* W2N in I41/amd, Ti migration by the vacancy mechanism, on W's site, paired with a vacancy of W: PBEsol on r2SCAN geometries (remark: not checked against measurements; may be off by 1 eV or more, as the host rearranges round the W vacancy; the host's order may not be its lowest; activation energies built on it missed their lab check) barrier to long-range 3D migration 6.42 eV, highest transition-state energy among the impurity hops, referenced to the ground-state impurity–vacancy complex 6.41 eV
* Si(100)-2×1 with the dangling bond of every dimer atom saturated by one Cl, etch step (*O)(*Si)(*SiCl)SiCl + Cl2(g) → (*Si)(*SiCl)SiCl2 + *OCl (Cl2 breaking the Si-O back bond; O inserted in one of its back bonds), cell area 1.18 nm²: RPBE//r2SCAN+rVV10 (remark: not checked against measurements) energy of the product state with respect to the non-interacting reactants 3.18 eV
* β-Ga2O3 in C2/m, Rh on Ga's site, in its lowest form at each charge: DD-r2SCAN (remark: the supercell may bias an open shell's anisotropy; not checked against measurements) formation energy shift per percent of tensile biaxial (001) strain, q = +2, at EF = EV -8 meV/%, rate of change of formation energy with axial tensile strain, stress applied along [100] only, charge +2, electron chemical potential at the valence band maximum 19 meV/%
* CaZn5 in P6/mmm, monocrystalline with (0001) top facet, current flow along [11-20], zero surface specularity: r2SCAN + a Boltzmann size-effect model (remark: not checked against measurements; its bulk resistivity comes from a calculation that missed its lab check) ρ_film (5 nm, 295 K) 19.6 μΩ-cm, ρ_film (10 nm, 295 K) 17.1 μΩ-cm, ρ_film (20 nm, 295 K) 15.7 μΩ-cm
* gaseous SrI2, name: strontium diiodide: ωB97M-V//ωB97X-D3(BJ) (remark: not checked against measurements) vertical ionisation energy (VIE) 9.07 eV, adiabatic ionisation potential (AIP) for forming the rearranged cation 8.20 eV, electron affinity E(optimized neutral) − E(optimized anion) 1.17 eV
* monoclinic (P21/c) ZrO2, clamped to the polar phase's (111) plane at -1% biaxial strain, in its own lowest orientation: r2SCAN+rVV10 (remark: not checked against measurements; the monoclinic phase is strongly distorted) calculated E_gap 4.7 eV
* the reaction CHNH2* → NH2* + CH* on Cu(111): harmonic transition-state theory on rev-vdW-DF2 (remark: this method missed its lab check on barriers) log10(k1/s⁻¹), forward step, T = 200 °C -1.5, log10(k1/s⁻¹), forward step, T = 300 °C 0.9, log10(k1/s⁻¹), forward step, T = 400 °C 2.5, lg(k_rev/s⁻¹) at 300 °C, site-normalised, unit coverages 5.3
* bond scission of adsorbed HCHO that gives HCO* and H* on platinum (111): optB88-vdW//rev-vdW-DF2 (remark: the same calculation in rev-vdW-DF2 missed its lab check) energy barrier for the surface reaction from the adsorbed initial state 0.20 eV, TS energy vs. gas-phase reactant -0.46 eV
* zinc-blende SiGe, Li hopping between interstitial positions, an ordered alloy, path: the lowest for long-range travel, charge +1: r²SCAN (remark: a rival form or path lies close; not checked against measurements) ΔVm (> 0 if the migration barrier rises under compression) 3.0 Å³, ∂Em/∂ε_biax in the (001) plane, tensile strain positive -20 meV/%, lowest (signed) strain coefficient of the migration energy among orientations, under uniaxial tension along [110] -21 meV/%, maximum strain derivative of the migration barrier over orientations, uniaxial stress along [110] (tensile strain positive) 1 meV/%
* non-crystalline In–Ga–Zn oxide with [In]:[Ga]:[Zn] = 3:1:1, In atom (bonded to 6 O at 2.13 to 2.20 Å), pristine structure from quench run 1: r2SCAN with semicore states (remark: such values missed their lab check, which had only other elements; a learned potential made the glass; the sign means little, as η is near 1) ¹¹⁵In NMR quadrupolar coupling parameter C_Q -143 MHz
* uncovered (111) face of CoSi2 with a terminal silicon–cobalt–silicon trilayer, F atom (bonded to Si of the surface; one of 3 alike) of reacted SF6 (split into F3S (on Co) and 3 × F (on Si)), adsorption density 0.91 nm⁻²: RPBE ΔSCF on r2SCAN+rVV10 geometries (remark: not checked against measurements; other products may be lower) F 1s BE shift (after adding the work function of the surface without adsorbates, reference: F attached to S in SF6 vapor) -4.84 eV
* rhombohedral GeTe, interstitial Cr atom: HSE (remark: a lower state may be missing; a further charge may be stable; a charge may not be stable; this method missed its lab check) upper limit of the stable charge-state range 2 e
* rhombohedral (R3m) InGaZnO4 in which 6.25% of the Ga is replaced by Nb ([Nb] = 7.7×10²⁰ cm⁻³), Ga and Zn on separate crystal planes, periodically arranged neutral dopants, cell fixed to the undoped r2SCAN one, site point group m, spin-orbit interaction omitted: LAK on r2SCAN geometries (remark: not checked against measurements; another form is close in energy, and other methods may prefer it) EF relative to the CB edge 0.942 eV
* InGaZnO4 (amorphous), O atom (neighbours Zn at 1.85 Å (which has 3 O), Zn at 1.97 Å (5 O), In at 2.09 Å (5 O); 2.97 Å from the defect) at an O vacancy (charge +2; the missing O was bonded to 2 In, 1 Ga and 1 Zn; nearest metals Zn at 2.5 Å, In at 2.5 Å, Ga at 2.7 Å, In at 2.8 Å and Zn at 3.1 Å): r2SCAN with a full core hole (remark: such values missed their lab check; a learned potential made the glass) defect-induced shift of the same atom's O K-edge onset -0.08 eV, shift of the intensity-weighted mean energy of the O K-edge absorption vs. the same atom with the defect absent 0.06 eV
* an extra Al atom in amorphous SiOₓ with x = 1.75, charge +2, Fermi level at mid-gap, mean over cells' lowest sites: DD-PBE0 on r2SCAN geometries (remark: not checked against measurements; the glass is a bond-switching model) E_sol (ref. free Al atom) 0.46 eV
* Si in place of one Mo atom 0.1 Å below the Mo/Si-terminated tetragonal MoSi2(110) surface: BEEF-vdW on rescaled rev-vdW-DF2 geometries (remark: the same calculation in rev-vdW-DF2 missed its lab check on pure metals) substitution energy E_sub (Si on the Mo site, elemental solid reference states) 1.65 eV, segregation energy ΔE_seg referenced to a like site 4.6 Å beneath the surface (negative values favour this site) -2.96 eV
* Al_Ti at the (011) twin boundary in C54 TiSi2, one solute atom per 1.13 nm², Miller indices for the setting with short a, intermediate b and long c: RPBE (remark: not checked against measurements; the fracture surfaces are metastable) ΔW_sep per solute atom (Rice-Wang), solute at the most stable site of either fracture surface, negative for embrittlement -1.82 eV
* gaseous Fe(dmbd), name: (2,3-dimethylbutadiene)iron: PBE0-D3(BJ)//ωB97X-D3(BJ) (remark: not checked against measurements; a ground state's spin is unsure; the ion may have a lower form) electron affinity E(optimized neutral) − E(optimized anion) 0.53 eV, anion VDE 0.87 eV
* cluster of 4 Mo atoms on TiN(111) where the next N layer is replaced in full by NH, lowest-energy structure lying parallel to the surface: r2SCAN+rVV10 (remark: an idealized termination; the flat form isn't level) shortest Mo-Mo distance in the cluster 2.15 angstrom, d_min to surface N 2.02 angstrom, qB(cluster) 1.79 e, cluster net spin magnetic moment from Hirshfeld analysis 0.7 Bohr magnetons, E_adh, frozen free-cluster reference (positive = bound) 3.76 eV
* reaction SiH4* + Cl* → SiH3* + HCl* on Co/Si-terminated CoSi(100) precovered with 8.5 Cl per nm², supercell area of 1.17 nm²: harmonic transition-state theory on optB88-vdW//rev-vdW-DF2 (remark: the same calculation in rev-vdW-DF2 missed its lab check on clean surfaces' barriers; the surface itself rearranges; the layer rearranges into a higher form than its reference, and a lower one may exist; the barrier may be too high, as the path starts above the reactants' lowest state) log10 of the forward reaction rate per site in s⁻¹ at unit coverages and 200 °C -13.7, log10 of the forward reaction rate per site in s⁻¹ at unit coverages and 300 °C -9.5, log10 of the forward reaction rate per site in s⁻¹ at unit coverages and 400 °C -6.6
* the reaction Ru(PhEt)(chd)* → Ru(cyclo[C(CHCH3)CHCHCHCHCH])(chd)* + H* on Ru(0001) precovered with 3.8 NH per nm², 1.59 nm² cell, PhEt: ethylbenzene, chd: 1,3-cyclohexadiene: harmonic transition-state theory on rev-vdW-DF2 (remark: this method missed its lab check on clean surfaces' barriers; may be too fast, as any rise to the separated fragments isn't counted) log10(k1/s⁻¹), forward step, T = 200 °C 9.6, log10(k1/s⁻¹), forward step, T = 300 °C 10.2, log10(k1/s⁻¹), forward step, T = 400 °C 10.6
* gaseous La(OMe)3, name: trimethoxolanthanum: B2GP-PLYP-D3(BJ)//ωB97X-D3(BJ) (remark: not checked against measurements) vertical ionisation energy (VIE) 9.31 eV, IE_ad 8.32 eV, EA_vert 0.32 eV, electron affinity E(optimized neutral) − E(optimized anion) 0.41 eV, anion VDE 0.55 eV
* HfZrO4 in P-1, interstitial H atom, chemically ordered alloy, elemental reservoirs (Δμi = 0 for all species): HSE (remark: a lower state may be missing; not checked against measurements) E_form (EF at midgap) -0.01 eV, equilibrium charge state for a mid-gap Fermi level 1 e, formation energy (charge +1, Fermi level at VBM) -2.74 eV, formation energy (charge -1, Fermi level at VBM) 5.37 eV
* amorphous Si3N4 with surface densities of 4.3 NH2 and 4.3 NH per nm², reaction [C6H4N3]* + MoO2Cl2 → Cl* + [C6H4N3]MoO2Cl at a full inhibitor layer of benzotriazole (bound by benzotriazole + NH2* → C6H4N3* + NH3; 3.4 per nm²), surface cell area 1.16 nm², p = 10 Pa: transition-state theory on optB88-vdW//r2SCAN+rVV10 (remark: not checked against measurements; its edge-sharing tetrahedra may be unusually reactive; one patch of a glass that a learned potential made; the slab has a lower form; with estimated vibrations) log10 of the desorption rate constant of the gaseous product in s⁻¹ at 400 °C 13.0